Computed values

When the etch step H2O2(g) → H2O (near the surface, with no covalent bond to it) + O (on its neighbour Si and the site's own Si), with the surface's Si-Si (the named bond) parted (the first reaction of H2O2 near the Si-Si back bond of (*Si)3SiH) on Si(111) with one H bonded to every outermost Si atom (1.15 nm² cell) is calculated with RPBE//r2SCAN+rVV10 (remark: r2SCAN+rVV10 missed its lab check on barriers; a structure isn't fully relaxed; another bond may react more easily), the activation barrier (from the adsorbed state) is 1.01 eV, the transition-state energy (relative to the separated reactants) is 1.16 eV, the reverse barrier is 4.81 eV and the overall barrier (largest rise from any state to a later one) is 1.16 eV.

We ran rev-vdW-DF2//r2SCAN+rVV10 on the etch step (*N)2(*NH)GeF + HF(g) + H2O(g) → (*N)2GeF2···*NH2 + H2O(g) (HF adding across the Ge-N back bond (to *NH), with H2O as the proton's relay; Ge in place of the reacting Si atom) on (0001) face of beta-Si₃N₄ carrying 6.0 NH₂ and 6.0 NH groups per square nanometer (1.50 nm² cell) (remark: not checked against measurements) and found that its co-adsorption energy of both molecules before reaction (negative if bound) is -1.15 eV, its reaction energy (from the separated reactants to the separated products) is -0.06 eV, its reaction energy (from the separated reactants to the adsorbed products, before desorption) is -0.67 eV and its desorption energy of the gaseous product is 0.61 eV.

When the gas-phase reaction WCl5 + Si(OH)(OSiH3)3 → W(OH)Cl4 + SiCl(OSiH3)3 (second reactant: a molecular model of a lone silanol; surface modeled: silica) is calculated with transition-state theory with Eckart tunneling on PW6B95-D3(BJ)//ωB97X-D3(BJ) (remark: not checked against measurements; strong spin-orbit coupling is left out), the log10 of the rate constant in cm³ molecule⁻¹ s⁻¹ (100 °C, high-pressure limit) is -21.1, the log10 of the rate constant in cm³ molecule⁻¹ s⁻¹ (200 °C, high-pressure limit) is -20.3, the log10 of the rate constant in cm³ molecule⁻¹ s⁻¹ (300 °C, high-pressure limit) is -19.8 and the log10 of the rate constant in cm³ molecule⁻¹ s⁻¹ (400 °C, high-pressure limit) is -19.3.

We ran ωB97M-V//ωB97X-D3(BJ) on the gas-phase reaction HfCpCl3 + Si(OH)3(Si(OH)3) → Hf(Si(OH)3)CpCl2 + SiCl(OH)3 (second reactant: a molecular model of an oxygen vacancy, which is an Si-Si bond; surface modeled: silica) (remark: not checked against measurements; the saddle lies below the separated products; another of the model's groups binds in the highest saddle, which may lie too low; a far lower saddle may exist) and found that its activation enthalpy at 298 K (from separated reactants, singlet path) is 28.7 kJ/mol.

When an isolated pair of neutral La atoms (lowest electronic state found, spin-unrestricted) is calculated with scalar-relativistic r2SCAN, the net number of unpaired spins (0.35 Å apart) is 2, the net number of unpaired spins (0.4 Å apart) is 4, the net number of unpaired spins (0.45 Å apart) is 0.00, the net number of unpaired spins (0.5 Å apart) is 0.00, the net number of unpaired spins (0.6 Å apart) is 0.00 and the net number of unpaired spins (0.7 Å apart) is 2.

We ran DD-r2SCAN on a vacancy of O in cubic Sc2O3 (Ia-3) (in its lowest form at each charge) (remark: the supercell may bias an open shell's anisotropy; not checked against measurements) and found that its lowest principal value of the elastic dipole (positive if it expands the crystal) (charge +1, Fermi level at the valence band top) is -0.8 eV, its middle principal value of the elastic dipole (positive if it expands the crystal) (charge +1, Fermi level at the valence band top) is 0.8 eV and its highest principal value of the elastic dipole (positive if it expands the crystal) (charge +1, Fermi level at the valence band top) is 2.2 eV.

When an O atom (bonded to 3 In and 1 Zn; 3.64 Å from the defect) at interstitial H (charge +1; as a hydroxyl; nearest metals Zn at 2.5 Å, In at 2.6 Å, In at 2.7 Å, In at 3.1 Å and Ga at 3.2 Å) in amorphous mixed oxide of indium, gallium and zinc in the atomic proportions 5:1:6 is calculated with LAK on r2SCAN geometries (remark: such values missed their lab check; a learned potential made the glass; the sign means little, as η is near 1), the quadrupole coupling C_Q of ¹⁷O is -2.24 MHz.

When the transition state for the gas-phase ligand-exchange reaction NbF₅ + SiH₂Cl₂ → NbHF₄ + SiHCl₂F (singlet path) is calculated with ωB97X-D3(BJ), the magnitude of the imaginary frequency is 99 cm-1, the Nb-Si distance (additional bond between the two reactants) is 3.01 Å, the Nb-Si Mayer bond order (additional bond between the two reactants) is 0.19 and the total Hirshfeld charge on the first reactant's atoms is 0.05 e.

When an In atom (bonded to 6 O; 2.96 Å from the defect) at interstitial H (charge -1; as H on metal; nearest metals Ga at 1.5 Å, In at 3.0 Å, In at 3.0 Å, Ga at 3.1 Å and Ga at 3.2 Å) in amorphous indium gallium oxide with an atomic In:Ga ratio of 1:2 is calculated with r²SCAN (remark: such values missed their lab check, which had only other elements; a learned potential made the glass; usually not the lowest form at this charge), the quadrupole coupling C_Q of ¹¹⁵In is 203 MHz and the field-gradient asymmetry η is 0.74.

When an O atom (neighbours Ga at 1.90 Å (which has 4 O), Zn at 2.09 Å (4 O), In at 2.14 Å (4 O), In at 2.58 Å (6 O); 4.12 Å from the defect) at an O vacancy holding one H (charge 0; as H on metal; the missing O was bonded to 1 In, 1 Ga and 1 Zn; nearest metals Zn at 1.8 Å, In at 2.4 Å, Ga at 2.8 Å, In at 3.2 Å and Zn at 3.4 Å) in underdense amorphous InGaZnO₄ of density 5.53 g/cm³ is calculated with r²SCAN (remark: a learned potential made the glass; it may ionize in a larger cell; this form is never the stable one in HSE06), the net s spin on the atom (in its PAW sphere) is 0.008 electrons and the net p spin on the atom (in its PAW sphere) is 0.043 electrons.

When polar o-HfO₂ with 12.5% of the cations replaced by Al, placed by filling adjacent cation planes normal to its b axis in turn, and 3.12% of the O sites vacant for compensation (stress-free, Hf28Al4O62 cell, uniform polarization reversal with the polar and spacer layers swapping roles) is calculated with r²SCAN (remark: not checked against measurements; includes an atom's hop to another site), the energy of the reversed state relative to the start, with the dopants left in place is -0.1 meV per formula unit and the spontaneous polarization (half the charge switched along c) is 50.6 μC/cm².

We ran HSE06 on r2SCAN geometries on the nearest metal to an H on metal at interstitial H (charge -1) in amorphous indium zinc oxide with an atomic In:Zn ratio of 1:1 (remark: such values missed their lab check; a learned potential made the glass; some sites may ionize in a larger cell; some sites include a lasting rearrangement of the glass; most sites probably have a lower form) and found that its size of the quadrupole coupling C_Q of ⁶⁷Zn (mean over 10 sites where that is Zn) is 19.3 MHz, its size of the quadrupole coupling C_Q of ⁶⁷Zn (lowest of 10 sites where that is Zn) is 8.8 MHz, its size of the quadrupole coupling C_Q of ⁶⁷Zn (highest of 10 sites where that is Zn) is 35.3 MHz, its scatter (1σ) of the size of the quadrupole coupling C_Q of ⁶⁷Zn (over 10 sites where that is Zn) is 7.0 MHz, its size of the quadrupole coupling C_Q of ⁶⁷Zn (mean over the 7 sites where it's bonded to 3 O and 1 H) is 19.9 MHz and its size of the quadrupole coupling C_Q of ⁶⁷Zn (mean over the 3 sites where it's bonded to 4 O and 1 H) is 17.7 MHz.

We ran RPBE ΔSCF on r2SCAN+rVV10 geometries on a C atom (in C4H10Al; bonded to 2 H, C and Al, and to Ir of the surface) of reacted AlEt3 (split into C4H10Al (on Ir and O) and C2H5 (on O)) on Ir(111)-(2×2) with 0.25 ML of O in fcc sites (coverage 0.98 per nm²) (remark: not checked against measurements; other products may be lower) and found that its core-level C 1s binding-energy shift (relative to C bonded to 2 H, C and Al in gaseous AlEt3, after adding the adsorbate-free surface's work function) is -0.03 eV.

We ran r2SCAN on r2SCAN+rVV10 geometries on one Kr atom in regular-density glassy SiO₂ (structure created by bond switching) (at one cell's bottleneck, in a ring of 7 Si and 7 O atoms, centred 2.22 Å from the nearest atom of the undisturbed glass, closest contact Kr to O 2.69 Å) (remark: the same calculation in r2SCAN+rVV10 missed its lab check on average over such films; the glass is a bond-switching model) and found that its barrier to permeation (highest point of the easiest path through the glass, relative to the free gas) is 2.29 eV and its barrier to diffusion (highest point of the easiest path through the glass, relative to the lowest site) is 2.37 eV.

We ran ωB97M-V//ωB97X-D3(BJ) on gaseous WF5(NHMe) (name: pentafluoro(methylamido)tungsten) and found that its W 5d share of the extra electron's orbital in the relaxed anion is 70 %, its F 2p share of the extra electron's orbital in the relaxed anion is 21 %, its share of the extra electron's orbital in the relaxed anion that lies outside the free atoms' occupied shells is 6 % and its root-mean-square radius of the extra electron's orbital in the relaxed anion is 1.4 Å.

When the reaction Si-H + CH3OH → Si-OCH3 + H2 of one molecule with one Si-H bond in amorphous Si₃₆N₂₂C₂₈H₅₄ (SiCN:H, [H] = 39 at.%) (at one 1.49 Å bond picked for a low transition state, with the attacked Si bonded to 1 H, 2 N and 1 C, and the leaving H to 1 Si) is calculated with PBE0-D3(BJ) on r2SCAN+rVV10 geometries (remark: barely checked against measurements; the glass is a bond-switching model; other bonds change too; probably about 0.2 eV too low, to judge by coupled cluster on molecules), the transition-state energy (relative to the free gas and the empty glass) is 1.19 eV and the activation barrier (from the molecule's lowest state beside the bond) is 1.76 eV.

When an isolated K⁰–Ta⁰ atom pair (lowest electronic state found, spin-unrestricted) is calculated with scalar-relativistic r2SCAN, the net number of unpaired spins (1.3 Å apart) is 4, the net number of unpaired spins (1.4 Å apart) is 4, the net number of unpaired spins (1.5 Å apart) is 4, the net number of unpaired spins (1.6 Å apart) is 4, the net number of unpaired spins (1.8 Å apart) is 4 and the net number of unpaired spins (2 Å apart) is 4.

When the gas-phase reaction IrCp(chd) + H2 → IrH(chd) + CpH (chd: 1,3-cyclohexadiene) is calculated with r2SCAN-D4//PBE0-D3(BJ) (remark: not checked against measurements), the reaction enthalpy at 298 K is 235.4 kJ/mol.

When the gas-phase reaction CoCp(CO)2 + HF → CoF(CO)2 + CpH is calculated with ωB97M-V//PBE0-D3(BJ) (remark: not checked against measurements; unsure, as CCSD(T) disagrees; a ground state's spin is unsure), the reaction enthalpy at 298 K is 95.9 kJ/mol, the Gibbs energy of reaction at 298 K and 1 bar is 77 kJ/mol, the Gibbs energy of reaction at 500 K and 1 bar is 64 kJ/mol and the Gibbs energy of reaction at 700 K and 1 bar is 52 kJ/mol.

We ran harmonic transition-state theory on r2SCAN+rVV10//rev-vdW-DF2 on the surface reaction CH₃NHC* → CH₂NHC* + H* on the Ni-terminated δ-Ni₂Si(100) surface (axes b < a < c) (remark: the same calculation in rev-vdW-DF2 missed its lab check on barriers) and found that its log10 of the forward rate constant in s⁻¹ (200 °C) is 2.1, its log10 of the forward rate constant in s⁻¹ (300 °C) is 3.9, its log10 of the forward rate constant in s⁻¹ (400 °C) is 5.3 and its log10 of the backward rate constant in s⁻¹ (300 °C, per site at unit coverages) is 8.4.

When tetragonal (P42/nmc) ZrO2 with Y on 6.25% of the cation sites and compensating vacancies on 1.56% of the O sites (clamped to the polar phase's (111) plane at -3% biaxial strain, in its own lowest orientation, one quasi-random Zr30Y2O63 cell) is calculated with r2SCAN+rVV10 (remark: not checked against measurements; the tetragonal cell is distorted, and is tetragonal only on average), the shortest edge of the pseudocubic cell is 5.080 Å, the middle edge of the pseudocubic cell is 5.091 Å and the longest edge of the pseudocubic cell is 5.212 Å.

We ran ωB97X-D3(BJ) on gaseous HfCl(OH)⁺ (doublet, cation of: chloro(hydroxo)hafnium) and found that its zero-point energy is 0.385 eV.

When the point defect P_Si in HfSiO₄ (hafnium silicate) (No. 141) (net spin 1 μB at charge 0 and 0 μB at charge -1) is calculated with DD-r2SCAN (remark: one charge is never the lowest (negative U); it has rearranged away from the named sites; one vibration describes it poorly; such barriers missed their lab check, and real ones can be far lower), the classical capture barrier from the configuration-coordinate curves (electron capture at charge 0) is 0.13 eV, the Marcus capture barrier (electron capture at charge 0) is 0.00 eV, the classical capture barrier from the configuration-coordinate curves (hole capture at charge -1) is 2.38 eV and the Marcus capture barrier (hole capture at charge -1) is 0.71 eV.

When the reaction O-H* + Mo(NMe2)4 → O-Mo(NMe2)3* + HNMe2 (with further changes of bonds; Mo(NMe2)4 = tetrakis(dimethylamido)molybdenum) on amorphous Ta₂O₅ film surface with an areal OH density of 4.7/nm² (1.27 nm² cell) is calculated with optB88-vdW//r2SCAN+rVV10 (remark: r2SCAN+rVV10 missed its lab check on barriers; a spin crossing wasn't calculated; its electronic state is in doubt; one patch of a glass that a learned potential made; the path was followed in a higher electronic state; the slab has a lower form), the activation barrier (from the adsorbed state) is 0.95 eV and the transition-state energy (relative to the separated reactants) is -0.83 eV.